DFT results

delafossite ScCuO2 (space group R-3m), uniaxial strain ∥ [0001]: +2.4%, transverse dimensions constant; PET-OMAD-S (machine-learned potential); strain energy Es 8.191 meV atom⁻¹; uniaxial tensile stress (negative in compression) 8.545 GPa
NaAlTe2 (space group I4/mcm), +4.5% strain applied along the [100] axis; PBE+D4; strain energy Es 0.707 meV atom⁻¹; uniaxial tensile stress (negative in compression) 0.258 GPa
AlIn4GaTe3Se3, 2D sheet, strained +1.5% along both in-plane axes; PET-OMat-S (machine-learned potential); strain energy Es 3.257 meV atom⁻¹; mean normal membrane stress (tension positive) 0.900 N/m
CsPbI3 (space group I4/mcm), +2.4% uniaxial strain along [100]; SevenNet-l3i5 (machine-learned potential); strain energy Es 0.732 meV atom⁻¹; uniaxial tensile stress (negative in compression) 0.199 GPa
L12 ScAl3, +1.5% isotropic strain within the (001) plane; PET-OMat-S (machine-learned potential); strain energy Es 4.290 meV atom⁻¹; mean biaxial stress (tension positive) 2.585 GPa
SnWO5 (space group Pm), -0.8% isotropic strain within the (001) plane; SevenNet-l3i5 (machine-learned potential); strain energy Es 1.874 meV atom⁻¹; mean biaxial stress (tension positive) -2.660 GPa
TiNbCo6 (space group P4/mmm), uniaxial strain ∥ [001]: +2%, transverse dimensions constant; SevenNet-0 (machine-learned potential); strain energy Es 3.096 meV atom⁻¹; uniaxial tensile stress (negative in compression) 4.125 GPa
2H-SiGe, +3% isotropic strain within the (0001) plane; GGA-PBEsol; strain energy Es 22.09 meV atom⁻¹; mean biaxial stress (tension positive) 5.277 GPa
rhombohedral BiFeO3 (space group R3c), +0.5% biaxial strain in the (0001) plane; SevenNet-l3i5 (machine-learned potential); strain energy Es 0.514 meV atom⁻¹; mean biaxial stress (tension positive) 1.289 GPa
LiAgGeS3 (space group P21), -1% biaxial strain in the (001) plane; GGA-PBE; strain energy Es 0.855 meV atom⁻¹; mean biaxial stress (tension positive) -0.627 GPa
Sr3MgPtO6 (space group R-3c), -2.4% strain applied along the [1-100] axis; GGA-PBE; strain energy Es 4.079 meV atom⁻¹; uniaxial tensile stress (negative in compression) -3.787 GPa
Ga2AlAs2Sb (space group I-4m2), +0.5% isotropic strain within the (001) plane; GGA-PBEsol; strain energy Es 0.373 meV atom⁻¹; mean biaxial stress (tension positive) 0.494 GPa
ScGaAl2N4 (space group Cm), +2.4% isotropic strain within the (010) plane; GGA-PBEsol; strain energy Es 13.74 meV atom⁻¹; mean biaxial stress (tension positive) 7.766 GPa
Al2PAs (space group R3m), +1.2% isotropic strain within the (0001) plane; GGA-PBE; strain energy Es 3.189 meV atom⁻¹; mean biaxial stress (tension positive) 1.934 GPa
PtSSe, 2D sheet, strained +3% along both in-plane axes; GFN1-xTB (tight binding); strain energy Es 15.42 meV atom⁻¹; mean normal membrane stress (tension positive) 2.045 N/m
ScInAlN3 (space group P3m1), -3% strain applied along the [1-100] axis; PET-OMAD-S (machine-learned potential); strain energy Es 10.63 meV atom⁻¹; uniaxial tensile stress (negative in compression) -10.94 GPa
orthorhombic CaCl2 (space group Pnnm), +1% biaxial strain in the (100) plane; GGA-PBEsol; strain energy Es 0.577 meV atom⁻¹; mean biaxial stress (tension positive) 0.396 GPa
W3AlMo2N6 (space group Cm), +2.25% shear strain between [001] and [010]; PET-MAD-S 1.6 (machine-learned potential); strain energy Es 2.986 meV atom⁻¹; shear stress τ 4.301 GPa
HfO2 (space group Pca21), +1% biaxial strain in the (001) plane; SevenNet-0 (machine-learned potential); strain energy Es 2.960 meV atom⁻¹; mean biaxial stress (tension positive) 4.133 GPa
WMoAl10 (space group P312), +1% isotropic strain within the (10-10) plane; SevenNet-l3i5 (machine-learned potential); strain energy Es 1.399 meV atom⁻¹; mean biaxial stress (tension positive) 1.423 GPa
Sc2InN3 (space group P-3m1), -1% strain applied along the [0001] axis; CHGNet 0.3.0+D3(BJ) (machine-learned potential); strain energy Es 0.573 meV atom⁻¹; uniaxial tensile stress (negative in compression) -1.598 GPa
Zn5Se4Te (space group I-4m2), shear strain of +4.5% between the [110] and [001] directions; Stillinger-Weber (force field); strain energy Es 4.935 meV atom⁻¹; shear stress τ 1.507 GPa
CdHgSTe (space group P3m1), (0001) biaxial strain, ε∥ = +2%, ε⊥ = 0; PET-OMat-S (machine-learned potential); strain energy Es 6.428 meV atom⁻¹; mean biaxial stress (tension positive) 1.563 GPa
InGaSSe (space group R3m), +1.6% isotropic strain within the (0001) plane; PBE+D3; strain energy Es 3.886 meV atom⁻¹; mean biaxial stress (tension positive) 1.505 GPa